First-principles data

Within HISS, an O vacancy near the interface of amorphous HfO2 on amorphous In3GaZn2O8 (0.4 Å into the amorphous HfO2 from interface 1, at a site bonded to 2 Hf + 1 In + 1 Zn) (remark: one site in one model; a metastable level in HSE06; the same calculation in HSE06 missed its lab check) is found to have a transition level above valence band of amorphous In3GaZn2O8 (+1/0) of 2.19 eV.
Within HSE06 hybrid DFT, an O vacancy near the interface of amorphous Al2O3 on amorphous In3GaZn2O8 (2.3 Å into the amorphous In3GaZn2O8 from interface 1, at a site bonded to 2 Ga + 1 Zn) (remark: one site in one model; one charge is only metastable; the glass itself may hold the carrier; includes a wider rearrangement of the stack; not converged with the cell's size; a lower structure may be missing; this method missed its lab check) is found to have a transition level above valence band of amorphous In3GaZn2O8 (+2/0) of 2.82 eV, a transition level below conduction band of amorphous In3GaZn2O8 (+2/0) of -0.56 eV, a transition level above valence band of amorphous Al2O3 (+2/0) of 2.66 eV and a transition level below conduction band of amorphous Al2O3 (+2/0) of 2.77 eV.